DFT results

nitrogen substituting for oxygen in amorphous indium gallium zinc oxide (In:Ga:Zn = 2:3:1), where the removed O had bonds to Ga (1.86 Å), Zn (2.05 Å) and In (2.10 and 2.30 Å); HSE06 (remark: a learned potential made the glass; not checked against measurements, and a related check on crystals missed; the RPA puts such levels lower in energy; one site in one model); transition level below conduction band (+1/-1) 0.79 eV
O_i in a-InGaZnO4 (quench rate 3 K/ps), at a site where it rests at charge 0 as a peroxide ion, with O bonded to Ga at 2.06 Å, In at 2.37 Å, In at 2.44 Å, and O bonded to Ga at 1.86 Å, In at 2.44 Å; DD-PBE0 (remark: a learned potential made the glass; not checked against measurements, and a related check on crystals missed; a single hole may be bound too weakly; one site in one model; includes a lasting rearrangement of the glass); transition level below conduction band (0/-1) 0.82 eV; transition level above valence band (0/-1) 2.69 eV
interstitial oxygen in amorphous indium gallium zinc oxide (In:Ga:Zn = 2:1:1), site whose q = 0 relaxed structure is a peroxide, In–O distances 2.25 and 2.34 Å to one O and 2.23, 2.29 and 2.30 Å to its partner; DD-PBE0 (remark: a learned potential made the glass; not checked against measurements, and a related check on crystals missed; one site in one model); transition level below conduction band (0/-2) 1.07 eV; transition level above valence band (0/-2) 1.91 eV
self-trapped holes (a peroxide at charge +2) in amorphous In-Ga oxide (In:Ga = 3:1), on atoms within a few Å of an O site at the top of the valence band, originally bonded to Ga at 2.03 Å, In at 2.08 Å, In at 2.08 Å; r2SCAN (remark: a learned potential made the glass; not checked against measurements, and a related check on crystals missed; a single hole may be bound too weakly; one site in one model); transition level below conduction band (+2/+1) 0.92 eV; transition level below conduction band (+1/0) 1.26 eV; transition level above valence band (+2/+1) 0.37 eV; transition level above valence band (+1/0) 0.04 eV
interstitial H in amorphous In-Ga-Zn oxide (In:Ga:Zn = 2:2:1), 168-atom sample no. 4; HSE06 (relaxed in HSE06) (remark: a learned potential made the glass; not checked against measurements; the RPA puts such levels lower in energy); transition level below conduction band (+1/-1, between each charge's most stable site, counting only the hydride at -1) -0.57 eV; transition level below conduction band (+1/-1, between each charge's most stable site) -0.02 eV
O_i in a-In-Ga-O (In:Ga = 2:1), site optimized at q = 0 to a peroxide unit, with In neighbors 2.10 and 2.12 Å from one O and 2.27 and 2.33 Å from the other; r2SCAN (remark: a learned potential made the glass; not checked against measurements, and a related check on crystals missed; the RPA puts such levels lower in energy; one site in one model); transition level below conduction band (0/-2) 0.63 eV
N on O's site in amorphous In-Ga-Zn oxide (In:Ga:Zn = 3:2:1), at an O site originally bonded to Zn at 2.01 Å, In at 2.04 Å, In at 2.10 Å; HISS (remark: a learned potential made the glass; not checked against measurements, and a related check on crystals missed; a single hole may be bound too weakly; one site in one model); transition level below conduction band (+1/0) 1.14 eV; transition level below conduction band (0/-1) 1.30 eV; transition level above valence band (+1/0) 1.93 eV; transition level above valence band (0/-1) 1.77 eV
O2 interstitial in amorphous In-Ga oxide with a cation ratio of In:Ga = 1:1, at a site beside a void where it rests at charge 0 as a triplet O2 molecule, with O bonded to In at 2.43 Å, and O bonded to In at 2.42 Å; DD-PBE0 (remark: a learned potential made the glass; not checked against measurements, and a related check on crystals missed; one site in one model); transition level below conduction band (0/-2) 0.94 eV; transition level below conduction band (0/-1) 1.34 eV; transition level below conduction band (-1/-2) 0.55 eV
an O vacancy in amorphous In-Ga-Zn oxide (In:Ga:Zn = 3:1:1), mean over samples; HISS (remark: a learned potential made the glass; not checked against measurements; some of its traps are shallow in r2SCAN, and may ionise in a larger cell); transition level below conduction band (+2/0, between each charge's most stable site) -0.16 eV
interstitial O in amorphous In-Ga oxide (In:Ga = 1:5), at a site where it rests at charge 0 as a peroxide ion, with O bonded to Ga at 1.88 Å, In at 2.13 Å, and O bonded to Ga at 1.86 Å; HISS (remark: a learned potential made the glass; not checked against measurements, and a related check on crystals missed; a single hole may be bound too weakly; one site in one model); transition level below conduction band (0/-1) 1.28 eV; transition level above valence band (0/-1) 2.84 eV
an O vacancy in amorphous In-Ga-Zn oxide (In:Ga:Zn = 1:4:1), 174-atom sample no. 7; r2SCAN (remark: a learned potential made the glass; not checked against measurements; the RPA puts such levels lower in energy); transition level below conduction band (+2/0, between each charge's most stable site) -0.15 eV
O2 interstitial in amorphous In-Ga oxide with a cation ratio of In:Ga = 1:2, mean over sites next to voids; DD-PBE0 (remark: a learned potential made the glass; not checked against measurements, and a related check on crystals missed); transition level below conduction band (0/-2) 1.23 eV; transition level below conduction band (0/-1) 1.39 eV; transition level below conduction band (-1/-2) 1.07 eV
fluorine substituting for oxygen in amorphous indium gallium zinc oxide (In:Ga:Zn = 1:3:6), O site originally coordinated by three In (2.12, 2.29, 2.41 Å) and one Zn (2.15 Å); r2SCAN (remark: a learned potential made the glass; not checked against measurements; one site in one model); transition level below conduction band (+1/-1) -0.55 eV
O_i in a-Ga-Zn-O (Ga:Zn = 1:1), at a site where it rests at charge 0 as a peroxide ion, with O bonded to Zn at 2.02 Å, Ga at 2.04 Å, Zn at 2.25 Å, and O bonded to Zn at 1.99 Å, Zn at 2.02 Å; r2SCAN (remark: a learned potential made the glass; not checked against measurements, and a related check on crystals missed; a single hole may be bound too weakly; one site in one model); transition level below conduction band (0/-1) 1.08 eV; transition level below conduction band (-1/-2) 1.36 eV; transition level above valence band (0/-1) 0.84 eV; transition level above valence band (-1/-2) 0.56 eV
O interstitial in amorphous In2O3, site optimized at q = 0 to a peroxide unit, with In neighbors 2.13 and 2.21 Å from one O and 2.18 and 2.28 Å from the other; DD-PBE0 (remark: a learned potential made the glass; not checked against measurements, and a related check on crystals missed; a single hole may be bound too weakly; one site in one model); transition level below conduction band (0/-1) 0.10 eV; transition level below conduction band (-1/-2) 1.06 eV; transition level above valence band (0/-1) 2.50 eV; transition level above valence band (-1/-2) 1.55 eV
an interstitial O2 molecule in amorphous In-Ga-Zn oxide (In:Ga:Zn = 1:1:4), at a site beside a void where it rests at charge 0 as a triplet O2 molecule, with O bonded to Zn at 2.41 Å, and O bonded to Zn at 2.22 Å; DD-PBE0 (remark: a learned potential made the glass; not checked against measurements, and a related check on crystals missed; one site in one model); transition level below conduction band (0/-2) 0.84 eV; transition level below conduction band (0/-1) 1.36 eV; transition level below conduction band (-1/-2) 0.31 eV
nitrogen substituting for oxygen in amorphous indium gallium zinc oxide (In:Ga:Zn = 10:1:1), oxygen position formerly bound to one gallium (1.86 Å) and three indium atoms (2.18, 2.24, 2.28 Å); HSE06 (remark: a learned potential made the glass; not checked against measurements, and a related check on crystals missed; the RPA puts such levels lower in energy; one site in one model); transition level below conduction band (+1/-1) 0.87 eV
an interstitial O2 molecule in amorphous In-Ga-Zn oxide (In:Ga:Zn = 2:1:2), at a site beside a void where it rests at charge 0 as a triplet O2 molecule, with O bonded to Zn at 2.45 Å, and O bonded to no metal; r2SCAN (remark: a learned potential made the glass; not checked against measurements, and a related check on crystals missed; one site in one model); transition level below conduction band (-1/-2) 0.11 eV
V_O defect in amorphous In-Zn oxide, In/Zn = 2/1, mean value over the sites; HSE06 (relaxed in HSE06) (remark: a learned potential made the glass; not checked against measurements; the RPA puts such levels lower in energy; leaves out sites that trap nothing, so probably too deep for the whole film; some of its traps are shallow in r2SCAN, and may ionise in a larger cell); transition level below conduction band (+2/0) -0.49 eV; transition level below conduction band (+2/0, with both charges kept at one site) -0.31 eV
interstitial oxygen in amorphous indium gallium zinc oxide (In:Ga:Zn = 4:2:3), mean value over the sites; HSE06 (relaxed in HSE06) (remark: a learned potential made the glass; not checked against measurements, and a related check on crystals missed); transition level below conduction band (0/-1) 0.32 eV; transition level below conduction band (-1/-2) 1.25 eV; transition level above valence band (0/-2) 1.50 eV; transition level above valence band (0/-1) 1.95 eV; transition level above valence band (-1/-2) 1.02 eV
interstitial oxygen in amorphous indium gallium zinc oxide (In:Ga:Zn = 1:1:2), at a site where it rests at charge 0 as a peroxide ion, with O bonded to Zn at 1.98 Å, In at 2.30 Å, In at 2.33 Å, and O bonded to Zn at 2.05 Å, Zn at 2.30 Å; HSE06 (remark: a learned potential made the glass; not checked against measurements, and a related check on crystals missed; the RPA puts such levels lower in energy; one site in one model); transition level below conduction band (0/-2) 1.33 eV
N on O's site in amorphous In-Ga-Zn oxide (In:Ga:Zn = 2:1:3), at an O site originally bonded to Ga at 1.78 Å, Zn at 1.88 Å, Zn at 1.97 Å; DD-PBE0 (remark: a learned potential made the glass; not checked against measurements, and a related check on crystals missed; one site in one model); transition level below conduction band (+1/-1) 0.68 eV; transition level above valence band (+1/-1) 2.35 eV
O2 interstitial in amorphous Ga-Zn oxide with a cation ratio of Ga:Zn = 1:5, at a site beside a void where it rests at charge 0 as a triplet O2 molecule, with O bonded to Zn at 2.29 Å, and O bonded to Zn at 2.44 Å; r2SCAN (remark: a learned potential made the glass; not checked against measurements, and a related check on crystals missed; one site in one model; includes a lasting rearrangement of the glass); transition level below conduction band (0/-2) 0.56 eV; transition level below conduction band (-1/-2) 0.53 eV
interstitial O in amorphous In-Ga-Zn oxide (In:Ga:Zn = 3:1:2), at a site where it rests at charge 0 as a peroxide ion, with O bonded to Ga at 1.86 Å, In at 2.27 Å, and O bonded to Zn at 2.02 Å, In at 2.32 Å; DD-PBE0 (remark: a learned potential made the glass; not checked against measurements, and a related check on crystals missed; one site in one model); transition level below conduction band (0/-2) 0.83 eV; transition level above valence band (0/-2) 2.27 eV